| Formula | Case | Functional | Remark | C_Q (e²qQ/h) of ¹⁷O [MHz] |
|---|---|---|---|---|
| non-crystalline InGaZnO4 formed by cooling at 3 kelvin per picosecond | O atom (bonded to 1 Ga and 2 Zn; 3.41 Å from the defect) at interstitial H (charge -1; as H on metal; nearest metals Ga at 1.6 Å, Zn at 2.0 Å, Zn at 2.4 Å, Ga at 3.1 Å and Zn at 3.1 Å) | LAK on r2SCAN geometries | such values missed their lab check; a learned potential made the glass; usually not the lowest form at this charge | -3.74 |